Calculations on HfTaAl4 [P6_3mc, No. 186] with r2SCAN yield a formation energy of -0.39 eV/atom.
Calculations on ReMn2Ir3 [P4/mmm, No. 123] with r2SCAN yield a magnetic moment of 0.15 μB/atom.
Calculations on Mg2ScAlO5 [P6_3/mmc, No. 194] with r2SCAN yield a density of 3.37 g/cm³, an energy above competing phases of 56 meV/atom and a cohesive energy of 6.08 eV/atom.
Calculations on LaNi2In [Pmma, No. 51] with r2SCAN yield a formation energy of -0.42 eV/atom.
Calculations on the (1-10) surface of Cs7Li2Si2O8 [P-1, No. 2] with PBE yield a surface energy of 0.07 J/m2.
Calculations on the (111) surface of BaNi2As2 [P4/mmm] with r2SCAN yield a surface energy of 0.68 J/m2.
Calculations on SiO2: α-quartz with 2 N and 1 O added, structure c78e56 with PBEsol yield an energy from the start of -9.54 eV.
With r2SCAN+U+rVV10, we obtain for γ-chromium oxide hydroxide [Cmc2_1, No. 36] a density of 4.01 g/cm³ and an energy above competing phases of 21 meV/atom. When CrO(OH) (bracewellite, Pnma) is measured, the density is 4.286 g/cm³ (calculated from X-ray cell).
With r2SCAN, we obtain for YFeCoSi2 [I-4m2, No. 119] a volume of 14.7 Å³/atom.
Calculations on Rb2CdBr6 [P2_1/c, No. 14] with r2SCAN+rVV10 yield a volume of 34.0 Å³/atom.
Calculations on RhPd8B [P-31m, No. 162] with r2SCAN yield a density of 11.25 g/cm³, an energy above competing phases of 53 meV/atom, a cohesive energy of 4.53 eV/atom and a states at Fermi level of 0.68 per eV per atom.
Calculations on K2Tl10U3O15 [C2/m] with r2SCAN yield a density of 8.62 g/cm³, an energy above competing phases of 22 meV/atom and a cohesive energy of 4.64 eV/atom.
Calculations on sodium hexachloroplumbate(IV) [R-3, No. 148] with r2SCAN+rVV10 yield a volume of 26.0 Å³/atom.
Calculations on NbN on nitride planes Al·Al·Al·Al·Al·Al·Al·Al·Al·In·Al·Al·Al·Al on GaN at −1% strain, In in channel plane 5 with LDA (remark: planes in order from the GaN) yield a sheet density of 19.3 10¹²/cm², a least buckling of a nitride plane of 0.56 Å, a depth of the electron gas of 9.70 Å and a subband splitting of 0.902 eV.
With r2SCAN, we obtain for YMgNi [P-62m, No. 189] a magnetic moment of 0.00 μB/atom.
With r2SCAN+rVV10, we obtain for LaSeBr [R-3m, No. 166] a density of 5.33 g/cm³, an energy above competing phases of 59 meV/atom and a cohesive energy of 5.08 eV/atom.